Compound; Case; Functional; Remark; ⁶⁷Zn C_Q [MHz]
amorphous InGaZnO4 cooled from the melt at 3 K/ps; Zn atom (bonded to 4 O at 1.94 to 2.08 Å), defect-free, melt-quenched sample 7; LAK on r2SCAN geometries; "such values missed their lab check; a learned potential made the glass"; 23.4